Computed values

lithium nickel copper oxide (Li2NiCuO4) in P2/m, no. 10, neutral vacant oxygen site (3-fold site), relative to the pure elements, supercell of 32 atoms | r2SCAN | formation energy: 2.13 eV
Han purple (BaCuSi2O6) in I4/mmm, no. 139, neutral hydrogen interstitial defect, relative to the pure elements, supercell of 40 atoms | PBEsol | formation energy: 1.73 eV